Computed values

crystal  symmetry  system  method  remark  ΔH_f [eV per atom]  experiment
Al2As5BGa2  R3m  -  r2SCAN  -  -0.32  -
In2MgTe4  Ama2  -  WC  doubtful: it includes the strain energy of another functional's geometry  -0.41  -
NiO8Re2  P-3m1  2D slab, 1 layer thick  rMS-RPBEl  doubtful: it includes the strain energy of another functional's geometry  -1.27  -
orthorhombic perovskite CaO3Zr  -  -  MS1  doubtful: it includes the strain energy of another functional's geometry  -3.46  formation enthalpy -1765.2 kJ/mol, or -3.6591 eV/atom (298 K)
HfIrSn  Pnma  -  MS-PBEl  doubtful: it includes the strain energy of another functional's geometry  -0.56  -
Au2O3  Fdd2  -  SevenNet-l3i5 (machine-learned potential)  -  -0.03  formation enthalpy -13 kJ/mol, or -0.0269 eV/atom
La8Pt2Se2Te3S  C2/m  -  HSE06  doubtful: it includes the strain energy of another functional's geometry  -1.78  -
Pd3Sn  I4/mmm  -  PBEsol  -  -0.52  -
C2Cr2V  Cmc21  -  PBEsol  -  -0.31  -
CoMoP2  P63/mmc  -  N12  doubtful: it includes the strain energy of another functional's geometry  -0.86  -
In2MnZr6  P-62m  -  r2SCAN-L  -  -0.21  -
H4Na2Pd  I4/mmm  -  PBEsol  -  -0.28  -
BaYNO  Pca21  -  HSE06  -  -2.07  -
BGePSi  P-4  -  PET-OMat-S (machine-learned potential)  -  -0.08  -
Hf2Ta2CN3  P-3m1  -  PBEsol  -  -1.39  -
Ca2MgRh3  P63/mmc  -  PBEsol  -  -0.37  -
AgAl4Cu15  P4/mmm  -  r2SCAN+D4  -  -0.13  -
GeLa3S2  P-3m1  -  r2SCAN+SOC  doubtful: it includes the strain energy of another functional's geometry  -1.97  -
Au2GdIn  Fm-3m  -  PBEsol  -  -0.72  -
Ga3Mg3PdPt2  P-62m  -  PBEsol  -  -0.65  -
La2Rh3Hg  R-3m  -  HSE06  -  -0.70  -
Ni3V4  P6/mmm  -  HSE06  -  -0.10  -
NO2Tl  P3121  -  HSE06  -  -0.35  NO2Tl (cubic, Pm-3m): formation enthalpy -142 kJ/mol, or -0.368 eV/atom (298 K)
CNb2Ti  Pmn21  -  PBEsol  -  -0.39  -